| compound | system | functional | remark | result |
|---|---|---|---|---|
| clean TiN(100) | reaction [CHO2]* + Mo(CO)6 → [CHO2]Mo(CO)5* + CO at a full inhibitor layer of HCOOH (bound by HCOOH → CHO2* + ½ H2; 5.6 per nm²), less one molecule per cell,, 1.78 nm² periodic slab, gas held at 10 Pa | transition-state theory on r2SCAN+rVV10 | not checked against measurements; from a constrained structure, not a true saddle; with estimated vibrations | base-10 logarithm of the reverse rate coefficient in s⁻¹ at 250 °C 8.4; log10 of the reactive sticking probability at 250 °C -12.6 |
| disordered RuO2 layer on Ru(0001), with 3.8 OH per nm² (a model of ruthenium's native oxide) | reaction C4H9S* + H2O → BuSH + OH* at a full inhibitor layer of butanethiol (bound by BuSH + OH* → C4H9S* + H2O; 3.8 per nm²), 1.57 nm² cell, gas at 10 Pa | transition-state theory on rev-vdW-DF2//r2SCAN+rVV10 | r2SCAN+rVV10 missed its lab check on layers' densities and losses; a higher saddle may lie on the way; a structure isn't fully relaxed; its electronic state is in doubt; one patch of a glass that a learned potential made; the loss may only thin the layer | log10 of the net rate per site in s⁻¹ at 150 °C, ignoring competing reactions -12.4; log10 of the net rate per site in s⁻¹ at 250 °C, ignoring competing reactions -9.8; log10 of the net rate per site in s⁻¹ at 350 °C, ignoring competing reactions -8.1; log10 of the net rate per site in s⁻¹ at 450 °C, ignoring competing reactions -6.8 |
| bare Co(0001) | reaction Ru(tmm)(CO)3 → C7H5O3Ru* + H* (by C-H scission; Ru(tmm)(CO)3 = tricarbonyl(trimethylenemethane)ruthenium) at a full inhibitor layer of butanal (bound by butanal → C4H7O* + ½ H2; 6.1 per nm²), 1.47 nm² cell, gas at 10 Pa | transition-state theory on rev-vdW-DF2//r2SCAN+rVV10 | not checked against measurements; a structure isn't fully relaxed; from a constrained structure, not a true saddle; the final products' energy is unknown; the inhibitors move aside, over an unknown barrier; with estimated vibrations | log10 of the net rate per site in s⁻¹ at 150 °C, ignoring competing reactions -53.2; log10 of the net rate per site in s⁻¹ at 250 °C, ignoring competing reactions -43.3; log10 of the net rate per site in s⁻¹ at 350 °C, ignoring competing reactions -36.6 |
| bare Ru(0001) | tricarbonyl(trimethylenemethane)ruthenium adsorbed on a full inhibitor layer of FC6H4NH2 (bound by FC6H4NH2 → C6H5NF* + ½ H2; 2.5 per nm²), less one molecule per cell,, 1.57 nm² cell | r2SCAN+rVV10 | not checked against measurements; it binds more strongly between the inhibitors | adsorption energy of the intact molecule, negative when bound -0.56 eV |
| a-SiO2 with a surface OH coverage of 4.1 per nm² | HfCl4 adsorbed on a full inhibitor layer of phenol (bound by phenol + OH* → C6H5O* + H2O; 4.1 per nm²), 1.45 nm² supercell | transition-state theory on optB88-vdW//r2SCAN+rVV10 | not checked against measurements; one patch of a glass that a learned potential made; the slab has a lower form; with estimated vibrations | activation energy of non-dissociative desorption at 250 °C (Arrhenius) 0.60 eV; log10 of the rate constant for non-dissociative desorption in s⁻¹ at 150 °C 9.3; log10 of the rate constant for non-dissociative desorption in s⁻¹ at 250 °C 10.7; log10 of the rate constant for non-dissociative desorption in s⁻¹ at 350 °C 11.6 |
| a-HfO2 with a surface OH coverage of 6.7 per nm² | tetrakis(dimethylamido)hafnium adsorbed on a full inhibitor layer of butanoic acid (bound by nPrCOOH + OH* → C4H7O2* + H2O; 5.0 per nm²), 1.19 nm² supercell | optB88-vdW//r2SCAN+rVV10 | not checked against measurements; one patch of a glass that a learned potential made | adsorption energy of the intact molecule, negative when bound -0.97 eV |
| Mo(110) (clean surface) | reaction MoO2Cl2 → MoOCl2* + O* at a full inhibitor layer of pyridine (bound by pyridine → C5H4N* + ½ H2; 4.6 per nm²), 1.54 nm² supercell | r2SCAN+rVV10 | not checked against measurements; other bonds change too; the inhibitors move aside, over an unknown barrier | ΔE, separated reactants → adsorbed products -3.25 eV |
| Cu(111) (clean surface) | reaction [CH3S]* + Ru(tmm)(CO)3 → [CH3S]Ru(tmm)(CO)2* + CO (Ru(tmm)(CO)3 = tricarbonyl(trimethylenemethane)ruthenium) at a full inhibitor layer of methanethiol (bound by MeSH → CH3S* + ½ H2; 6.1 per nm²), 1.48 nm² periodic slab, gas held at 10 Pa | transition-state theory on rev-vdW-DF2//r2SCAN+rVV10 | not checked against measurements; an unconfirmed saddle; with estimated vibrations | log10 of the net rate per site in s⁻¹ at 150 °C, ignoring competing reactions -20.3; log10 of the net rate per site in s⁻¹ at 250 °C, ignoring competing reactions -16.6; log10 of the net rate per site in s⁻¹ at 350 °C, ignoring competing reactions -14.1 |